Within LDA, a neutral germanium vacancy defect (site 1 of 2) in Ba₂CuGe₃ in Fmmm (24-atom supercell, referenced to the pure elements) (remark: doubtful: it includes the strain energy of another functional's geometry) is found to have an E_f of 2.04 eV.
Within r²SCAN, a neutral Mg vacancy in MgTiPdIn in P4mm (32-atom cell, from the pure elements) is found to have an E_f of 1.26 eV.
Within SevenNet-l3i5 (machine-learned potential), a neutral boron vacancy defect in Mn₂Rh₆B in Fm3̄m (36-atom supercell, referenced to the pure elements) is found to have an E_f of 2.41 eV.
Neutral antisite antimony on the indium sublattice (next to 3 P and 1 Sb) in In₅AlP₄Sb₂ in Pmm2 (24-atom supercell, referenced to the pure elements) was studied in r²SCAN, where its E_f equals 2.19 eV.
Within GGA-PBEsol, a neutral Ir vacancy in Ru3Ir2Cu2Al3 in P-1 (30-atom cell, from the pure elements) is found to have an E_f of 1.45 eV.
Within PET-OMAD-S (machine-learned potential), a neutral palladium vacancy defect (site 4 of 7) in Pd₁₃Ag₃ in Amm2 (Pd-rich limit, 32-atom supercell) is found to have an E_f of 1.44 eV.
Within LDA, a neutral silicon vacancy defect in Ti₂PdSi₂ in P4/mbm (30-atom supercell, referenced to the pure elements) (remark: doubtful: it includes the strain energy of another functional's geometry) is found to have an E_f of 3.06 eV.
Within HSE06, a neutral silver vacancy defect (site 1 of 2) in ScAg₂GaS₄ in I4̄ (32-atom supercell, referenced to the pure elements) (remark: doubtful: it includes the strain energy of another functional's geometry) is found to have an E_f of 1.96 eV.
Within HSE06, a neutral Hf vacancy (16-fold site) in Hf2RuSi2 in C2/m (30-atom cell, from the pure elements) (remark: doubtful: it includes the strain energy of another functional's geometry) is found to have an E_f of 4.26 eV.
Within r²SCAN, a neutral calcium vacancy defect (site 3 of 3) in Ca₅Mg₄Y in P4/mmm (40-atom supercell, referenced to the pure elements) is found to have an E_f of 1.58 eV.
Within LDA, a neutral phosphorus vacancy defect (site 2 of 2) in Ga₇P₂AsSb₄ in R3m (42-atom supercell, referenced to the pure elements) (remark: doubtful: it includes the strain energy of another functional's geometry) is found to have an E_f of 2.37 eV.
A neutral vanadium vacancy defect in Nb₂VMo in F4̄3m (32-atom supercell, referenced to the pure elements) was studied in HSE06 (remark: doubtful: it includes the strain energy of another functional's geometry), where its E_f equals 3.32 eV.
A neutral molybdenum vacancy defect (site 1 of 3) in NbMo₃S₄Se₄ in Pmm2 (24-atom supercell, referenced to the pure elements) was studied in rev-vdW-DF2 (remark: doubtful: it includes the strain energy of another functional's geometry), where its E_f equals 5.38 eV.
A neutral carbon vacancy defect in Nb₄V₂CN₅ in P3m1 (48-atom supercell, referenced to the pure elements) was studied in r2SCAN+D3(BJ)-ATM, where its E_f equals 1.55 eV.
Within GGA-PBEsol, a neutral oxygen vacancy defect (site 2 of 2) in 4H-BaCrO₃ in P6₃/mmc (40-atom supercell, referenced to the pure elements) (remark: not the ground state) is found to have an E_f of 3.38 eV.
A neutral indium vacancy defect in Rh₆In₃B₂Sn₂ in P6̄2m (26-atom supercell, referenced to the pure elements) was studied in r²SCAN, where its E_f equals 2.70 eV.
Within MACE-MPA-0 (machine-learned potential), a neutral cadmium vacancy defect (site 1 of 3) in Cd₅Se₃Te₂ in I4̄m2 (30-atom supercell, referenced to the pure elements) is found to have an E_f of 1.78 eV.
Within rVV10, a neutral tin interstitial in ZrSn₃SSe₇ in P1 (24-atom supercell, referenced to the pure elements) (remark: doubtful) is found to have an E_f of -0.45 eV.
Within HSE06, a neutral hafnium vacancy defect in VHfNbC₃ in P3m1 (24-atom supercell, referenced to the pure elements) (remark: doubtful: it includes the strain energy of another functional's geometry) is found to have an E_f of 7.14 eV.
A neutral zirconium vacancy defect (site 3 of 4) in Hf₄Zr₄CN₇ in Cm (48-atom supercell, referenced to the pure elements) was studied in r²SCAN, where its E_f equals 2.47 eV.
Within vdW-DF-C09, a neutral indium vacancy defect in CoPdAu₂In in P3m1 (30-atom supercell, referenced to the pure elements) (remark: doubtful: it includes the strain energy of another functional's geometry) is found to have an E_f of 2.68 eV.
A neutral nickel vacancy defect in YHfNi in P4/nmm (24-atom supercell, referenced to the pure elements) was studied in r²SCAN, where its E_f equals 2.16 eV.
A neutral iodine vacancy defect (1-fold site) in H₂Pb₃O₃I₂ in P1̄ (40-atom supercell, referenced to the pure elements) was studied in GGA-PBEsol, where its E_f equals 2.77 eV.
Within HSE06, a neutral magnesium vacancy defect in SrMgZnGe₂ in I4̄m2 (25-atom supercell, referenced to the pure elements) (remark: doubtful: it includes the strain energy of another functional's geometry) is found to have an E_f of 0.93 eV.